rhombohedral TiHf3C3N (R3m), (0001) plane strained biaxially by -1% by SevenNet-0 (machine-learned potential) -> E(ε) − E(0) 3.324 meV atom⁻¹, mean in-plane stress (negative in compression) -4.554 GPa